CoIrMnGe [F-43m, cubic] by HSE06 => mean density of states in a window of roughly ±0.2 eV centred on E_F 0.242 states/eV per atom, spin polarization around the Fermi energy 41.21 %, Voigt–Reuss–Hill shear modulus 75.48 GPa, polycrystalline Young's modulus (Hill) 198.8 GPa, elastic tensor component C11 241.1 GPa, elastic tensor component C12 150.9 GPa